When Sc on Si's site next to Si on C's site in 4H-SiC (P63mc) (4H polytype, charge +3, Cs symmetry) is calculated with PBEsol at r2SCAN's lattice, the mean distance from Si to 3 C neighbours (for the defect's Si) is 1.861 Å.